Calculated properties

Calculations on a random substitutional alloy of Ti3Te2Se2 in C2/m with r²SCAN+rVV10 yield a mean nearest neighbour distances (Ti–Te) of 2.80 Å and a mean nearest neighbour distances (Ti–Se) of 2.66 Å.